First-principles data

Compound, System, Method, Remark, Result
clean ruthenium (0001) surface, "reaction Ru(dmpd)2 → C14H21Ru* + H* (by C-H scission; Ru(dmpd)2 = bis(2,4-dimethylpentadienyl)ruthenium) at a full inhibitor layer of aniline (bound by aniline → C6H6N* + ½ H2; 1.9 per nm²), 1.57 nm² of surface per supercell", r2SCAN+rVV10, not checked against measurements, "ETS relative to the separated reactants 0.02 eV; surface reaction barrier starting from the adsorbed state 1.14 eV; shift of the transition-state energy by the inhibitor, inhibited less uninhibited surface, each at its best site 3.67 eV; reaction energy to the adsorbed products, relative to the separated reactants -0.87 eV"
"NH2/NH-terminated amorphous Si3N4 (4.3 NH2/nm², 4.3 NH/nm²)", "reaction Mo(MeCp)(CO)2(NO) → Mo(MeCp)(CO)(NO)* + CO (Mo(MeCp)(CO)2(NO) = dicarbonyl(methylcyclopentadienyl)(nitrosyl)molybdenum) at a full inhibitor layer of acetic acid (bound by AcOH + NH2* → C2H3O2* + NH3; 4.3 per nm²), 1.16 nm² of surface per supercell", r2SCAN+rVV10, not checked against measurements; an unconfirmed saddle; its edge-sharing tetrahedra may be unusually reactive; one patch of a glass that a learned potential made; the slab has a lower form, "ETS relative to the separated reactants 1.73 eV; surface reaction barrier starting from the adsorbed state 2.61 eV; shift of the transition-state energy by the inhibitor, inhibited less uninhibited surface, each at its best site 1.33 eV"
bare W(110), "reaction Hf(MeCp)2Me(OMe) → C14H19HfO* + H* (by C-H scission; Hf(MeCp)2Me(OMe) = methoxo(methyl)bis(methylcyclopentadienyl)hafnium) at a full inhibitor layer of acetic acid (bound by AcOH → C2H3O2* + ½ H2; 7.4 per nm²), 1.48 nm² cell", optB88-vdW//r2SCAN+rVV10, "not checked against measurements; from a constrained structure, not a true saddle; the inhibitors move aside, over an unknown barrier", "ETS relative to the separated reactants 4.24 eV; shift of the transition-state energy by the inhibitor, inhibited less uninhibited surface, each at its best site 6.48 eV"
"dried amorphous SiO2, with strained, exposed Si and 1.4 free OH per nm²", "reaction [C4H9S]* + Hf(NMe2)4 → NMe2* + [C4H9S]Hf(NMe2)3 (Hf(NMe2)4 = tetrakis(dimethylamido)hafnium) at a full inhibitor layer of butanethiol (bound by BuSH → C4H9S* + H*; 0.7 per nm²), 1.45 nm² cell", r2SCAN+rVV10, not checked against measurements; an unconfirmed saddle; one patch of a glass that a learned potential made; the slab has a lower form, ETS relative to the separated reactants -0.48 eV; surface reaction barrier starting from the adsorbed state 1.67 eV
amorphous Al2O3 with 7.2 OH per nm², "reaction O-H* + HBpin → O-B(pin)* + H2 (HBpin = pinacolborane), 1.11 nm² cell", r2SCAN+rVV10, this method missed its lab check on barriers; a higher saddle may lie on the way; one patch of a glass that a learned potential made; other bonds change too; the slab has a lower form, ETS relative to the separated reactants -0.49 eV